Calculated properties

Within PBE+D3, Al2GaInP4 (Pm, No. 6) (1/1 superlattice) (remark: doubtful) is found to have a mean electron mass of 0.37 electron masses.

Cd2HgSe2Te2Zn (Pc, No. 7) (2/2 superlattice) was studied in PET-MAD-S 1.6 (machine-learned potential), where its bulk modulus equals 44 GPa.

A two-dimensional crystal of S2V (two monolayers in the same orientation, sulfur above vanadium) was studied in DFT (LDA) (remark: doubtful), where its work function equals 6.3 eV.

Within MACE-MPA-0 (machine-learned potential), FeNiPt2 (P4/mmm, No. 123) is found to have a volume of 14 Å³ per atom.

MoSSeTe2W (P3m1, No. 156) (1/1 superlattice) was studied in PBE+rVV10L, where its hole mass (harmonic mean over directions) equals 1.131 m_e.

Within PET-OMat-S (machine-learned potential), GeSiTaTi (Pmm2, No. 25) is found to have an energy of formation of -0.3 eV per atom.

Within DFT-PBE, AsBa2BiCd2F2 (P4mm, No. 99) (1/1 superlattice) is found to have a mean electron mass of 0.20 electron masses.

rhombohedral BiFeO3 (R3c, No. 161) was studied in DFT-PBE (remark: not the ground state), where its calculated band gap equals 0.0 eV.

Within r2SCAN+rVV10, Se4TiZr (P-3m1, No. 164) is found to have a density of states within about 0.4 eV of the Fermi level of 0.191 states/eV per atom.

Within PET-MAD-S 1.6 (machine-learned potential), AsGaInP (P3m1, No. 156) is found to have an energy of formation of -0.4 eV per atom.

Within r2SCAN+D3(BJ), HfSnCl8 (P2) (1 + 1 superlattice) is found to have an energy of formation of -1.6 eV per atom.

CoNiGe4 (R-3m) was studied in DFT-PBEsol, where its volume equals 15 Å³ per atom.